DFT results

formula  space group  case  functional  remark  result
HfSiO₄ with an amorphous structure  -  reaction Si-O + NH3 → Si-NH2 + H-O of one molecule with one Si-O bond, at one 1.6 Å bond picked for a low transition state, with the attacked Si bonded to 4 O, and the leaving O to 2 Si at an angle of 130° to the bond, with the molecule beside it, before it reacts  r2SCAN+rVV10  a learned potential made the glass; other bonds change too  Bader charge on Si at the site of attack 3.25 e; q_Bader(leaving O) -1.64 e; Bader effective charge of the N atom originating from the molecule -1.28 e; q_Bader(transferred H) 0.46 e
K interstitial in a-Cu₅₀Ta₅₀  -  relaxed from the largest voids, mean over sites  PBEsol on r2SCAN geometries  the same calculation in r2SCAN missed its lab check; a learned potential made the glass; single hops understate the barrier to diffusion  migration barrier of the lowest-energy single hop, relative to its starting site 1.42 eV
Br/Ge(100) at a coverage of 12.5 nm⁻² (substrate initially bare with p(2×2) buckled dimers)  -  recoil ejection of GeBr2 from the surface, kick along the outward normal to the group GeBr2 as a whole, which has 2 Ge-Ge bonds to the surface and whose Ge lies 1.57 Å below the highest atom, 1.28 nm² cell at 0 K, one trajectory after a recoil of 3.29 eV  r2SCAN molecular dynamics  -  pull-back force on GeBr₂ at 410.79 fs 0.12 eV/Å; pull-back force on GeBr₂ at 500.79 fs 0.01 eV/Å; pull-back force on GeBr₂ at 590.79 fs 0.05 eV/Å; pull-back force on GeBr₂ at 686.79 fs 0.07 eV/Å
anatase TiO2  I41/amd  vanadium (V, which isn't a vacancy) on Ti's site, charge 0, spin 1/2, about Cs symmetry  r2SCAN on HSE06 geometries  -  net spin magnetization summed over all O sites -0.01 electrons; net spin magnetization summed over all Ti sites 0.07 electrons; net spin magnetization summed over all V sites 0.95 electrons
beta-Ga₂O₃  -  S dopant on an O site, charge +1, spin 1/2, on the O site with 3 Ga at a mean 1.91 Å, about C1 symmetry, nucleus: Ga with 4 O at 1.82 to 1.87 Å, 2.98 Å from the atom with the most spin  PBEsol on HSE06 geometries  this charge is never the stable one  ⁶⁹Ga quadrupole coupling constant 15.6 MHz; atomic spin population (Voronoi partitioning) -0.002 electrons
bilayer of GaSe-type In2SeTe (Te-In-In-Se from the bottom) on GaSe-type In2SeTe (Se-In-In-Te from the bottom) in AbbA AccA stacking  -  sites lettered from the bottom, anions in capitals  r2SCAN+rVV10  not checked against measurements  total energy relative to AbbA BaaB stacking 90.22 meV per unit cell; perpendicular distance between facing atomic planes of neighbouring layers 4.205 Å
α-cristobalite SiO2(101) with 4.9 single silanols per nm²  -  Ta atom (bonded to 5 Br, and to O of the surface) of intact adsorbed TaBr5, coverage 0.61 per nm²  PBEsol ΔSCF on r2SCAN+rVV10 geometries  not checked against measurements; less sure for a transition metal in a compound  XPS chemical shift of Ta 4f7/2 vs. Ta bonded to 5 Br in TaBr₅(g) -0.88 eV
HCOOH(a) → COOH(a) + H(a) on Ru(101̄5) precovered with 1.2 2,4-dimethylpentadienyl/nm²  -  1.69 nm² cell, dmpd: 2,4-dimethylpentadienyl  harmonic transition-state theory on RPBE//rev-vdW-DF2  any barrier to entering the layer is left out  log10 of the reactive sticking probability at 300 °C, assuming no blocking by the layer -1.9
amorphous In-Zn-O with In:Zn = 2:1  -  O atom (bonded to 4 In at 2.10 to 2.26 Å), defect-free, quenched sample 3  r2SCAN with semicore states  such values missed their lab check; a learned potential made the glass  ¹⁷O quadrupole coupling C_Q (eQV_zz/h) -1.68 MHz
bare Mo(110)  -  surface Mo atom (bonded to H and 10 Mo, and to Si of the adsorbate; level with the adsorbate-free surface's top heavy atom; one of 2 alike) beside reacted SiH2(NHtBu)2 (split into C8H21N2Si (on Mo) and H (on Mo)), coverage 0.65 per nm²  r2SCAN ΔSCF on r2SCAN+rVV10 geometries  its lab check passed, but had no case like this; other products may be lower  Mo 3d5/2 core-level binding energy (CLBE, Fermi-level reference, aligned to one measured peak) 227.52 eV; Mo 3d5/2 relative binding energy (substrate line set to zero) -0.38 eV; Mo 3d5/2 CLS in the initial-state approximation, relative to the substrate peak -0.33 eV; final-state component of the Mo 3d5/2 CLS (referenced to the substrate line) -0.05 eV
clean strained-Si (001) surface (2×1, +1.5% in-plane strain)  -  neutral N atom on Si's site, 2.44 nm² cell  RPBE//r2SCAN+rVV10  r2SCAN+rVV10 missed its lab check; includes a rearrangement of the surface  E_seg, 9th → 1st (outermost) layer (negative if favorable) -2.24 eV; ΔE_seg (L9 → L3, trough site between dimer rows), <0 favourable 0.21 eV; segregation energy to the 3rd atomic layer from the 9th, under a dimer row (negative = energetically favored) -1.38 eV; E_seg, 9th → 4th layer, between dimer rows (negative if favorable) 0.01 eV; energy of the atom in the fourth layer under a dimer row relative to the ninth layer -1.63 eV; ΔE(9→6), negative when favorable -0.01 eV
reaction Ir(MeCp)(chd)* → Ir(cyclo[CH2CHCHCHCHCH])(MeCp)* + H* on Ir(111) precovered with 5.6 CO per nm²  -  1.61 nm² cell, chd: 1,3-cyclohexadiene  RPBE//rev-vdW-DF2  includes a transfer of charge that depends on the cell, and is probably overstated; the reactant is unbound in this method, so this means little  reaction barrier measured from the adsorbed reactant 0.02 eV